First-principles data

When NiMnO2F2 in No. 65 is calculated with r2SCAN+U, the ρ is 5.02 g cm⁻³ and the energy relative to the most stable decomposition products is 104 meV/atom.

We ran r²SCAN on GaTiO3 in P-3 and found that its E_f is -2.67 eV/atom.

When CrB-type LaGa in No. 63 is calculated with GGA-PBEsol, the mean atomic volume is 26.5 Å^3/atom.

When Sr2SeS in No. 166 is calculated with r2SCAN+rVV10, the total magnetic moment per atom is 0.00 μB per atom.

We ran Boltzmann equation in the hybrid HSE06 on Na2MgGeO4 in No. 7 and found that its relative coherence contribution to the lattice thermal conductivity at 300 K (BTE, HSE06) is 6.00 %, its anisotropy factor κ_lat(max)/κ_lat(min) at T = 300 K from the BTE with the HSE06 hybrid functional is 1.35, its lattice contribution to the thermal conductivity at 300 K, minimized over direction (Boltzmann equation, HSE06 hybrid functional) is 6.50 W/(m·K), its HSE06 mean relative line width of the phonon modes at 300 K from the Peierls-Boltzmann equation is 1.90 % and its directionally averaged HSE06 κ_L at 300 K is 7.5 W/(m·K).

We ran r²SCAN on the (310) surface of Hf4NiAs in I422 (no spin) and found that its surface energy σ is 2.07 J/m^2.

We ran r²SCAN on La3In5O12 in No. 230 and found that its largest eigenvalue of κ_lat (r2SCAN, phonon BTE, T = 300 K) is 4.19 W/(m·K).

We ran r²SCAN on Ho2Pt5Si2 in No. 123 and found that its bulk modulus B is 174 GPa.

We ran r²SCAN on SrSeO4 in I41/a and found that its modulus of rigidity is 35 GPa and its Young's modulus is 92 GPa.

When the (010) surface of Zn2Sn2SbAs3 in C2 is calculated with r2SCAN+rVV10, the surface energy σ is 0.80 J/m^2.

We ran r²SCAN on BaNb5O8 in No. 83 and found that its spin polarization P of the electric current (P < 0 for minority spin) is 0.00 %, its smallest principal value of the plasma frequency tensor is 2.10 eV, its largest plasma energy ħω_p along any direction is 2.71 eV, its ρ × λ is 42.4 10⁻¹⁶ Ω m², its ρ_0λ along the optimal transport axis is 36.6 10⁻¹⁶ Ω m² and its ρλ figure of merit along the least favorable axis is 46.1 10⁻¹⁶ Ω m².

When Sn3GeO8 in No. 154 is calculated with G0W0@r2SCAN (with r2SCAN's spin-orbit coupling added), the calculated G0W0+SOC direct band gap is 4.56 eV and the lowest direct bandgap relative to the fundamental bandgap (one-shot GW with spin-orbit interaction) is 0.00 eV.

When Ga4TeSe3 in No. 186 is calculated with r²SCAN, the electronic part of the relative permittivity (ε_el) is 7.32.

We ran r2SCAN+U on monoclinic Gd2MoO6 and found that its mean free path at which the normalized cumulative κ_ph reaches 0.5 at 300 K in r²SCAN+U BTE calculations is 26.2 nm, its r2SCAN+U BTE 4ph share of heat-carrying phonon scattering at T = 300 K is 4.7 % and its Δκ_lat/κ_lat on full isotopic enrichment of every element (r2SCAN+U, 300 K) is 0.35 %.

We ran an optimally tuned hybrid (PBE-based) on chalcopyrite copper gallium ditelluride and found that its tuned percentage of short-range HF exchange is 27.8 % and its spread of the Wannier function used for tuning is 7.45 Å².

We ran r²SCAN on HoCoGe3 in No. 65 and found that its bulk modulus B is 112 GPa.